Calculated properties

Within HSE06 with r2SCAN's spin-orbit shift, MoTeSe/WSeTe bilayer is found to have a computed lower sheet's gap of 1.49 eV and a computed upper sheet's gap of 1.59 eV. Within r²SCAN, CoMgSi$_2$ (space group Cmcm) is found to have a magnetic moment of 0.00 μB per atom. Fm-3m Cu(111) on Cmce BaB2Se6(001) was studied in r2SCAN+rVV10 (remark: this method failed a lab check: work of separation), where its work of separation equals 1.00 J/m². Within r2SCAN+rVV10 with HSE06 band edges, a spinel ZnRh$_2$O$_4$(100)/monoclinic Ga$_2$O$_3$(100) stack is found to have a valence offset (film less substrate) of 1.24 eV and a conduction offset (film less substrate) of 0.0105 eV. Within r2SCAN+rVV10 with HSE06 band edges, a cubic Laves phase ScNi$_2$(111) contact to hexagonal MoS$_2$(0001) (remark: this method failed a lab check: a barrier's change between two metals on one substrate) is found to have an electron barrier of 0.636 eV and a hole barrier of 0.810 eV. cubic BaSnO$_3$(100) with an orthorhombic ThS$_2$(100) overlayer was studied in r2SCAN+rVV10, where its work of separation equals 0.462 J/m², its shortest distance across equals 2.69 Å and its interface dipole equals -0.163 eV. Within r2SCAN+rVV10 with HSE06 band edges, a tetragonal Ag$_2$BaGeS$_4$(001)/orthorhombic P(010) stack is found to have a valence offset (film less substrate) of -0.562 eV and a conduction offset (film less substrate) of 0.672 eV. a rhombohedral Ni$_3$S$_2$(01$\bar{1}$2) contact to orthorhombic KCuO$_2$(110) was studied in r2SCAN+rVV10 with HSE06 band edges (remark: this method failed a lab check: a barrier's change between two metals on one substrate), where its electron barrier equals 0.542 eV and its hole barrier equals 2.40 eV. Within r2SCAN+rVV10 with HSE06 band edges, a cubic ZrO$_2$(110)/monoclinic SrBi$_2$O$_4$(100) stack is found to have a valence offset (film less substrate) of -0.193 eV and a conduction offset (film less substrate) of 1.27 eV. orthorhombic AlGaN$_2$(110) [wurtzite (10-10)] with a 4H SiC(10$\bar{1}$0) overlayer, coincidence cell 3 was studied in r2SCAN+rVV10, where its work of separation equals 2.73 J/m², its shortest distance across equals 1.69 Å and its interface dipole equals 1.03 eV. Within r2SCAN+rVV10, hexagonal ZnO(11$\bar{2}$0) with a WC-type ZrTe(10$\bar{1}$1) overlayer is found to have a shortest distance across of 1.96 Å and an interface dipole of -1.27 eV. a rhombohedral MgTiO$_3$(0001)/cubic InP(111)A stack, coincidence cell 3 was studied in r2SCAN+rVV10 with HSE06 band edges, where its valence offset (film less substrate) equals -3.26 eV and its conduction offset (film less substrate) equals 0.627 eV. Within r2SCAN+rVV10, thortveitite-type In$_2$Si$_2$O$_7$(110) with a rhombohedral MoS$_2$(0001) overlayer is found to have a work of separation of 0.344 J/m², a shortest distance across of 2.85 Å and an interface dipole of -0.282 eV. Within r2SCAN+rVV10 with HSE06 band edges, a tetragonal HgCdTe$_2$(001) [zincblende (100)]/trirutile MgTa$_2$O$_6$(100) stack is found to have a valence offset (film less substrate) of 3.39 eV and a conduction offset (film less substrate) of -0.617 eV. hexagonal WSe$_2$(0001) with a tetragonal BaSe$_3$(100) overlayer was studied in r2SCAN+rVV10, where its work of separation equals 0.267 J/m², its shortest distance across equals 3.10 Å and its interface dipole equals 0.106 eV. an orthorhombic Sr$_3$P$_4$(010)/cubic GaP(110) stack was studied in r2SCAN+rVV10 with HSE06 band edges, where its valence offset (film less substrate) equals 0.520 eV and its conduction offset (film less substrate) equals -0.192 eV. In0.8125Al0.1875P/In0.4375Ga0.5625As on In0.8125Al0.1875P(001) was studied in HSE06 + SOC, where its electron barrier from the first layer into the second equals -0.509 eV, its hole barrier from the first layer into the second equals -0.587 eV, its computed first layer's gap equals 1.82 eV and its computed second layer's gap equals 0.727 eV. a zircon-type TbPO$_4$(100)/cubic Ge(111) stack was studied in r2SCAN+rVV10 with HSE06 band edges (remark: 4f levels left out), where its valence offset (film less substrate) equals -4.15 eV and its conduction offset (film less substrate) equals 3.08 eV. Within r2SCAN+rVV10, rhombohedral Sb$_2$TeSe$_2$(0001) with a trigonal Zr$_5$Te$_6$(11$\bar{2}$0) overlayer (remark: this method failed a lab check: work of separation) is found to have a work of separation of 0.789 J/m². tetragonal MgAs$_4$(100) with a hexagonal YGa$_2$(10$\bar{1}$1) overlayer, coincidence cell 2 was studied in r2SCAN+rVV10 (remark: this method failed a lab check: work of separation), where its work of separation equals 1.04 J/m². Within r2SCAN+rVV10 with HSE06 band edges, R-3m SmSI(0001) on R-3c Al2O3(0001) (remark: 4f levels left out) is found to have a valence offset (film less substrate) of -0.365 eV and a conduction offset (film less substrate) of -5.38 eV. Within r2SCAN+rVV10, tetragonal ZnSnAs$_2$(101) with a tetragonal Sn(100) overlayer, coincidence cell 2 is found to have a shortest distance across of 2.68 Å and an interface dipole of -0.839 eV. a cubic Fe(110) contact to tetragonal HfO$_2$(100) was studied in r2SCAN+rVV10 with HSE06 band edges (remark: this method failed a lab check: a barrier's change between two metals on one substrate), where its electron barrier equals 1.55 eV and its hole barrier equals 4.75 eV. Within r2SCAN+rVV10 with HSE06 band edges, a trigonal CaMg$_2$Sb$_2$(0001)/trigonal SrMg$_2$Sb$_2$(0001) stack, coincidence cell 2 is found to have a valence offset (film less substrate) of 0.125 eV and a conduction offset (film less substrate) of 0.00446 eV.